First-principles data

MnFe3 [C2/m], +2% biaxial strain in the (001) plane by DFT-PBE (remark: doubtful) => lattice constant a 8.460 Å, b lattice parameter 2.525 Å, c lattice constant 4.325 Å, volumetric mass density 8.134 g/cm³, avg. NN distance rNN 2.499 Å, minimum distance from Fe to its nearest neighbors 2.494 Å
zirconium orthosilicate (ZrSiO4) [P2, No. 3] by DFT (r2SCAN) => calculated direct band gap 5.183 eV
La2SO6 [C2/c, No. 15], (010) in-plane biaxial strain of +0.8% by DFT-PBE => average electron effective mass 2.12 mₑ
Mg3Cu2O5 [I4/mmm, No. 139] by DFT-PBE (remark: without LO-TO splitting) => highest optical phonon frequency at Γ 536 cm⁻¹
In2GaSb3 [Pm, No. 6], ε_[001] = +3%, uniaxial by PET-OMat-S (machine-learned potential) => strain energy per atom 6.165 meV/atom, uniaxial stress (+ tensile, − compressive) 1.939 GPa
ordered Mg0.5Zn0.5Se [Cm, No. 8] by MACE-MPA-0 (machine-learned potential) => mean atomic volume 25.5 Å3/atom
Ca2In2O5 [Ima2, No. 46] by MACE-MPA-0 (machine-learned potential) (remark: without LO-TO splitting) => highest optical phonon frequency at Γ 612 cm⁻¹
molybdenum mononitride (MoN) [P63/mmc, No. 194], fixed NbN cell by PET-MAD-S 1.6 (machine-learned potential) => bulk modulus K 245 GPa [observed: unstrained MoN (δ, hexagonal): bulk modulus = 345 GPa]
Na2TaNbO6 [P4/mmm, No. 123] by DFT (r2SCAN) => calculated direct band gap 2.506 eV
ruthenium monosilicide (RuSi) [P63/mmc, No. 194], starting from the wurtzite structure by DFT-PBEsol => mean atomic volume 16.6 Å3/atom
CuSbF4 [Cmmm, No. 65], pressure: 8 GPa by DFT (r2SCAN) (remark: doubtful) => near-Fermi-level density of states (DOS, window half-width ≈ 0.2 eV) 0.481 states/eV per atom
rock-salt InN [Fm-3m] by DFT-PBEsol => volumetric mass density 8.510 g/cm³, lattice constant a 4.650 Å [observed: InN (wurtzite, P63mc): density = 6810 kg/m³ (300 K)]